hybrid DFT (HSE06) run on KNi(SeO4)2 (P-1) finished: calculated minimum direct band gap = 2.31 eV